Task: estimate the r2SCAN result for the neutral point defect Vac_Mn in Ga2CoMn (space group I4/mmm) (32-atom simulation cell, with respect to the elemental phases) (remark: doubtful: it relaxed to a cell whose proportions differ from the given one's by over 8%).
Answer: E_form 0.74 eV

Task: estimate the PBEsol result for the point defect S_Sb in HgSbP (space group P3m1) (1 of 9 replaced).
Answer: DOS near EF (about ±0.4 eV) 0.352 states/eV per atom